When the reaction Ru(chd)(CO)3 → Ru(chd)(CO)2* + CO* (Ru(chd)(CO)3 = tricarbonyl(1,3-cyclohexadiene)ruthenium) at a full inhibitor layer of (dimethylamino)trimethylsilane (bound by SiMe3(NMe2) → SiC5H14N* + ½ H2; 1.9 per nm²), less one molecule per cell, on bare ruthenium(0001) (cell footprint 1.57 nm²) is calculated with r2SCAN+rVV10 (remark: the inhibitors move aside, over an unknown barrier), the d_short(Ru-C) of the reacting pairs at the TS is 1.88 Å and the larger reactive Ru-C separation at the transition state is 2.84 Å.